Calculated properties

At the HSE level, K2LiIrCl6 in I4/m (remark: doubtful) shows a mean electron effective mass of 1.08 electron masses. According to GGA-PBEsol, Cs2AgRhCl6 (cesium silver rhodium chloride) in Fm-3m has a mean electron effective mass of 0.41 electron masses. At the GGA-PBEsol level, Pb4Se2TeS in Cm (remark: doubtful) shows a mean electron effective mass of 0.11 electron masses. According to AM05, RbKSb2F8 in C2 has a mean electron effective mass of 1.50 electron masses. According to DFT-LDA, NaNCO in R3m has a mean electron effective mass of 0.65 electron masses. According to r²SCAN, PbSi6C7 in R3m has a mean electron effective mass of 0.38 electron masses. At the DFT-LDA level, LuSnSbO6 in P312 shows a mean electron effective mass of 0.32 electron masses. At the GGA-PBEsol level, Li2BaTiO4 in I-42m shows a mean electron effective mass of 1.56 electron masses. At the r²SCAN+D3(BJ) level, Na2CuRhCl6 in R3 shows a mean electron effective mass of 1.74 electron masses. According to rSCAN, CsFeF6 (cesium iron fluoride) in R-3m (remark: doubtful) has a mean electron effective mass of 7.83 electron masses. At the r²SCAN level, LiTl2GaF6 (lithium thallium gallium fluoride) in P-3m1 shows a mean electron effective mass of 0.56 electron masses. At the r²SCAN level, Ca2CdZnSe4 (calcium cadmium zinc selenide) in R3m shows a mean electron effective mass of 0.18 electron masses. According to GGA-PBEsol, ZnIn2S2Te2 in P1 has a mean electron effective mass of 0.12 electron masses. At the r²SCAN level, Ga4B3As7 in R3m shows a mean electron effective mass of 0.13 electron masses. At the GGA-PBEsol level, Rb2PdCl3Br in Amm2 (remark: doubtful) shows a mean electron effective mass of 1.03 electron masses. According to r²SCAN+rVV10, LaMgAsO in P4/nmm has a mean electron effective mass of 0.42 electron masses. At the DFT-LDA level, lanthanum fluoride selenide (LaSeF) in P-6m2 shows a mean electron effective mass of 0.30 electron masses. At the r²SCAN level, CaSb2ZrO6 in R3 (remark: doubtful) shows a mean electron effective mass of 0.73 electron masses. At the r²SCAN level, Rb3NaI8 (rubidium sodium iodide) in Cm (remark: doubtful) shows a mean electron effective mass of 0.65 electron masses. According to r²SCAN, Ag3Al2GaO6 (silver aluminum gallium oxide) in C2/m has a mean electron effective mass of 0.46 electron masses. At the r²SCAN level, CuAgZnSiS4 in I-4 shows a mean electron effective mass of 0.23 electron masses. At the HSE level, CaSb2S3O in Cm shows a mean electron effective mass of 0.45 electron masses. According to r²SCAN, SrRuCdH6 (strontium ruthenium cadmium hydride) in Cm (remark: doubtful) has a mean electron effective mass of 0.84 electron masses. According to HISS, KGaGeSe2S2 in C2 has a mean electron effective mass of 0.43 electron masses.